First-principles data

α-Al2O3, Ni(i), charge-state-specific ground-state geometry | HSE06 (remark: not checked against measurements) | ΔE^f (q = 0, hydrostatic, ΔV/V_0 = -1.5%): 290 meV | ΔE^f (q = 0, hydrostatic, ΔV/V_0 = +1.5%): -287 meV | formation energy at -2% (001) biaxial strain relative to the unstrained crystal, q = 0: 459 meV | formation energy at +2% (001) biaxial strain relative to the unstrained crystal, q = 0: -518 meV | formation enthalpy change of the defect in charge state 0 with uniaxial loading along [100] to -1% strain, preferred orientation: 68 meV | formation enthalpy change of the defect in charge state 0 with uniaxial loading along [100] to +1% strain, preferred orientation: -100 meV
m-HfO2, Ti(Hf), charge-state-specific ground-state geometry | HSE06 (remark: the supercell may bias an open shell's anisotropy; not checked against measurements) | hydrostatic strain-induced shift in formation energy for charge state q = -1 at ΔV/V = -1.5%, with E_F at the valence band maximum: -18 meV | hydrostatic strain-induced shift in formation energy for charge state q = -1 at ΔV/V = +1.5%, with E_F at the valence band maximum: 35 meV | strain-induced shift in formation energy under -2% in-plane biaxial strain on (001), q = -1, E_F = E_VBM: -10 meV | strain-induced shift in formation energy under +2% in-plane biaxial strain on (001), q = -1, E_F = E_VBM: 14 meV | strain-induced shift in formation energy for charge state q = -1 with E_F at the valence band maximum, uniaxial stress along [100], ε = -1%: 27 meV | strain-induced shift in formation energy for charge state q = -1 with E_F at the valence band maximum, uniaxial stress along [100], ε = +1%: -30 meV
B2 NiAl (Pm-3m), Fe on Ni's site | PBEsol (remark: not checked against measurements) | formation energy change ΔE_form for a -1.5% hydrostatic change in cell volume: -10 meV | formation energy change ΔE_form for a +1.5% hydrostatic change in cell volume: 10 meV | formation energy shift under -2% in-plane biaxial strain on (001): -4 meV | formation energy shift under +2% in-plane biaxial strain on (001): 4 meV | formation energy change ΔE_form (uniaxial stress ∥ [100], -1% strain): -1 meV | formation energy change ΔE_form (uniaxial stress ∥ [100], +1% strain): 2 meV
MnP-type NiSi (Pnma, no. 62), N(Si) | PBEsol (remark: not checked against measurements) | formation energy change ΔE_form for a -1.5% hydrostatic change in cell volume: -80 meV | formation energy change ΔE_form for a +1.5% hydrostatic change in cell volume: 71 meV | formation energy shift under -2% in-plane biaxial strain on (001): -287 meV | formation energy shift under +2% in-plane biaxial strain on (001): 173 meV | formation energy change ΔE_form (uniaxial stress ∥ [100], -1% strain): -13 meV | formation energy change ΔE_form (uniaxial stress ∥ [100], +1% strain): 7 meV